DFT results

We ran rVV10 on an atomically thin sheet of rhombohedral indium monotelluride (InTe) in R-3m (2L) and found that its ionisation energy is 5.17 eV. We ran r2SCAN+D3(BJ) on TaWS3Se in Pm and found that its electronic density of states near the Fermi level (within about 0.4 eV) is 0.416 states/eV per atom. We ran DFT-PBEsol on tetragonal Y2SiGeO7 in P4_3 and found that its transverse elastic wave velocity in the polycrystal is 3.589 km s⁻¹ and its θD from elastic constants is 515.2 K. When the (1 0 0) surface of tetragonal SrIrNiSb2 in P4/nmm (thickness t = 6.8 Å) is calculated with DFT-PBEsol, the E_surf is 0.93 J m⁻².